First-principles data

Task: estimate the PBEsol result for the (010) facet of LiNd2O3H (Immm) (3.6-Å-thick slab).
Answer: ionization energy 2.8 eV

Q: What does LDA give for the (100) facet of In3GaAlSb5 (Imm2) (6.8-Å-thick slab)?
A: The ionization energy is 4.7 eV.

Task: estimate the r²SCAN result for the (11-20) facet of SrMg2P2 (P-3m1) (6.4-Å-thick slab).
Answer: ionization energy 4.2 eV

Task: estimate the PBEsol result for the (100) facet of Cs2PdHgCl6 (I4/mmm) (14.8-Å-thick slab).
Answer: ionization energy 6.0 eV

Task: estimate the r²SCAN+rVV10 result for the (100) surface of Na2CdSiSe4 (I-42m) (11.2 Å film).
Answer: ionization energy 6.2 eV

Task: estimate the PBEsol result for the (010) surface of CdHgZn2Te4 (Cm) (8.8 Å film).
Answer: ionization energy 5.2 eV

Q: What does LDA give for a neutral S-on-Sn antisite in a sheet of ZrSnS4 (36-atom cell) (remark: doubtful)?
A: The ionization energy is 6.7 eV.

Q: What does GAM give for the (100) surface of Rb5H3Cl2 (C2/m) (6.2 Å film)?
A: The ionization energy is 3.5 eV.

Task: estimate the PBEsol result for the (110) facet of CaNbO4 (P-1) (11.2-Å-thick slab).
Answer: ionization energy 5.9 eV

Q: What does HSEsol give for the (11-20) facet of rhombohedral BaBiO3 (9.3-Å-thick slab)?
A: The ionization energy is 5.6 eV.

Task: estimate the r²SCAN result for the (010) facet of ordered AlP0.8Sb0.2 (Cm) (7.9-Å-thick slab).
Answer: ionization energy 5.7 eV

Q: What does HISS give for the (001) facet of RbCdGeAs2 (P-1) (12.2-Å-thick slab)?
A: The ionization energy is 4.6 eV.

Task: estimate the N12-SX result for the (010) facet of Pb4SnS5 (C2/m) (4.1-Å-thick slab).
Answer: ionization energy 5.0 eV

Task: estimate the r²SCAN result for In at the Sn position in a sheet of SnAt2 (1/12 substitution).
Answer: ionization energy 5.1 eV

Task: estimate the PBEsol result for the (110) surface of PbSn2SSe2 (I4/mmm) (8.9 Å film).
Answer: ionization energy 4.1 eV

Task: estimate the WC result for the (100) facet of InGa4P4Sb (Imm2) (7.9-Å-thick slab).
Answer: ionization energy 5.1 eV

Q: What does HISS give for the (010) facet of Zn3SSe2 (Cc) (17.6-Å-thick slab)?
A: The ionization energy is 6.7 eV.

Task: estimate the r²SCAN result for the (100) facet of NaLi2AgI4 (I-42m) (9.9-Å-thick slab).
Answer: ionization energy 6.2 eV

Task: estimate the optB88-vdW result for the (11-20) surface of In2Al3P5 (R3m) (4.0 Å film).
Answer: ionization energy 6.0 eV

Q: What does HSE06 give for the (11-20) surface of FrYO2 (P63/mmc) (8.9 Å film)?
A: The ionization energy is 3.3 eV.

Q: What does r²SCAN give for a slab cut parallel to the (10-10) plane of Na3Ba3AsSb2 (around 7 Å in thickness, indices relative to the ordered structure's axes, outermost Ba exchanged for Sr)?
A: The ionization energy is 3.3 eV.

Q: What does PBEsol+U give for the (100) facet of CaHfV2O8 (I-4m2) (3.5-Å-thick slab)?
A: The ionization energy is 6.9 eV.

Q: What does PBEsol give for the (010) facet of ordered AlAs0.5Sb0.5 (Pmc2_1) (14.4-Å-thick slab)?
A: The ionization energy is 4.8 eV.

Q: What does PBEsol give for the (110) facet of MgCN2 (I-42d) (12.6-Å-thick slab) (remark: doubtful: the cells may differ in a second way, such as a distortion that only some of them made, so their differences needn't come from the stated change)?
A: The ionization energy is 6.4 eV.